crystal, case, method, remark, result
"bare α-quartz SiO2(0001), closed by siloxane bridges", "etch step (*O)SiF3 + Cl2(g) → *OCl + SiClF3(g) (Cl2 breaking the last Si-O back bond; once the site has reacted with 3 HF), 1.44 nm² cell", transition-state theory on rev-vdW-DF2//r²SCAN+rVV10, r2SCAN+rVV10 missed its lab check on barriers; a lower path may exist, "log10 of the rate of crossing the barrier in s⁻¹ (from the gas at 1 Torr, per free site, 25 °C) -37.2; log10 of the rate of crossing the barrier in s⁻¹ (from the gas at 1 Torr, per free site, 250 °C) -20.4; log10 of the rate of crossing the barrier in s⁻¹ (from the gas at 1 Torr, per free site, 600 °C) -11.3; log10 of the rate constant of crossing the barrier in s⁻¹ (from the adsorbed state, 25 °C) -30.7; log10 of the rate constant of crossing the barrier in s⁻¹ (from the adsorbed state, 250 °C) -12.8"
clean Ge(001)-(2×1), "reaction AsCl3(g) → AsCl2* + Cl* (dissociative adsorption; the two halves go to the two atoms of one dimer) at whichever two nearby dimer atoms give the lowest path (bare Ge and bare Ge), 2.56 nm² simulation cell", transition-state theory on r²SCAN+rVV10, this method missed its lab check on barriers, "log10 of the rate of crossing the barrier in s⁻¹ (from the gas at 1 Torr, per free site, 500 °C) 4.4"
amorphous Si3N4 with 4.3 NH2 and 4.3 NH per nm², "etch step (*N)Si(OH)3 + H2O(g) → *NH + Si(OH)4(g) (H2O breaking the last Si-N back bond, with a neighbouring group of the surface as the proton's relay; once the site has reacted with 2 H2O), at the Si that starts bonded to O at 1.62, O at 1.64, O at 1.64 and N at 1.75 Å, whose 1.75 Å bond breaks, 1.16 nm² cell", transition-state theory on HSE06-D3(BJ)//r²SCAN+rVV10, "r2SCAN+rVV10 missed its lab check on barriers; its edge-sharing tetrahedra may be unusually reactive; one patch of a glass that a learned potential made; one site of one small amorphous model; the surface is metastable, as it has a lower form", "log10 of the rate of crossing the barrier in s⁻¹ (from the gas at 1 Torr, per free site, 25 °C) -10.9; log10 of the rate of crossing the barrier in s⁻¹ (from the gas at 1 Torr, per free site, 250 °C) -4.8; log10 of the rate of crossing the barrier in s⁻¹ (from the gas at 1 Torr, per free site, 600 °C) -1.5; log10 of the rate constant of crossing the barrier in s⁻¹ (from the adsorbed state, 25 °C) -9.2; log10 of the rate constant of crossing the barrier in s⁻¹ (from the adsorbed state, 250 °C) 0.5; log10 of the rate constant of crossing the barrier in s⁻¹ (from the adsorbed state, 600 °C) 5.7"
silicon (100) surface in the 2×1 reconstruction with one hydrogen atom at each end of every dimer, "etch step (*Si)2(*SiH)Si• + SF4(g) → (*Si)2(*SiH)SiF + SF3(g) (the dangling bond taking F from SF4), lateral cell size: 1.18 nm²", transition-state theory on HSE06-D3(BJ)//r²SCAN+rVV10 with a ωB97M-V cluster correction, r2SCAN+rVV10 missed its lab check on barriers; semilocal DFT tends to lower or remove radicals' barriers, "log10 of the rate of crossing the barrier in s⁻¹ (from the gas at 1 Torr, per free site, 25 °C) -1.1; log10 of the rate of crossing the barrier in s⁻¹ (from the gas at 1 Torr, per free site, 250 °C) 0.1; log10 of the rate of crossing the barrier in s⁻¹ (from the gas at 1 Torr, per free site, 600 °C) 1.0; log10 of the rate constant of crossing the barrier in s⁻¹ (from the adsorbed state, 25 °C) 5.4; log10 of the rate constant of crossing the barrier in s⁻¹ (from the adsorbed state, 250 °C) 8.7; log10 of the rate constant of crossing the barrier in s⁻¹ (from the adsorbed state, 600 °C) 10.5"